Calculated properties

At the HSE06 ΔSCF on r2SCAN+rVV10 geometries level, a surface Al atom (bonded to 3 O, and to Cl of the adsorbate; 0.4 Å above the adsorbate-free surface's top heavy atom; one of 3 alike) beside intact adsorbed TiCl4 on pristine (0001) facet of α-phase Al2O3 (coverage 0.73 per nm²) (remark: its lab check passed, but had no case like this; partly dissociated, with a bond stretched by over 18%) shows a ΔBE(Al 2p3/2) vs. the substrate peak of 0.45 eV.